[HSE06 on r2SCAN+rVV10 geometries] non-polar orthorhombic (Pbcn) HfO2 with V on 12.5% of the cation sites and charge-compensating vacancies on 3.12% of the cation sites, zero stress, one Hf27V4O64 special quasirandom structure (SQS) (remark: not checked against measurements): energy of the highest filled state with respect to the polar Pca2_1 phase's, with the anions as the alignment reference = -0.18 eV, anion-aligned conduction band edge, with the polar Pca21 phase's conduction band edge as zero = 0.00 eV
[r2SCAN+rVV10//rev-vdW-DF2] SiBr2CH3(ads) → CH3(ads) + SiBr2(ads) on Mo(110) (remark: the same calculation in rev-vdW-DF2 missed its lab check; the path may rise further; only an estimate, as no saddle converged; further bonds break past the saddle): E_a from the adsorbed reactant = 0.15 eV
[RPBE//rev-vdW-DF2] CH2C(O)CHCO/Cu(111) (remark: the same calculation in rev-vdW-DF2 missed its lab check): ΔE_form with CH4, H2O and H2 gases as the energy reference = 7.99 eV
[RPBE ΔSCF on r2SCAN+rVV10 geometries] gaseous 1-isopropylcyclopentadiene (iPrCpH), C atom (bonded to 3 H and C; one of 2 alike), free gas-phase molecule: C 1s BE (vs. E_vac, one-point calibration to experiment) = 290.29 eV, C 1s XPS peak shift in binding energy, referenced to C with 4 bonded H neighbours in CH4 vapour = -0.55 eV